* cubic Li3TaTe4 [#215]: hybrid DFT (HSE06) computed minimum vertical gap between the valence and conduction bands 2.79 eV
* NiIrO3 [R-3]: DFT (r2SCAN) theoretical density 9.66 g/cm3, decomposition energy ΔEd (compound minus competing phases) 127 meV/atom, E_coh per atom 4.95 eV/atom, DOS(EF) 0.34 per eV per atom
* cubic NiHg [#221]: DFT (r2SCAN) theoretical density 14.30 g/cm3, decomposition energy ΔEd (compound minus competing phases) 234 meV/atom, E_coh per atom 2.33 eV/atom, DOS(EF) 0.58 per eV per atom; vs experimental value: NiHg (AuCu (L1_0) type, P4/mmm): density = 15.4 g/cm³ (X-ray density, X-ray diffraction)
* tetragonal NaBaAgSiTe4(100) surface [#82]: DFT (r2SCAN) ionization potential 5.28 eV